Simulation summary

Q: What does RPBE-D3(0) on r2SCAN+rVV10 geometries give for one Ar atom on free-standing pristine monolayer InSe (remark: r2SCAN+rVV10 missed its lab check on the few such cases measured)?
A: The energy of the physisorbed state relative to the separated adsorbate and surface is -0.079 eV and the energy of the local minimum inside the opening referenced to the gas-phase species is 2.58 eV.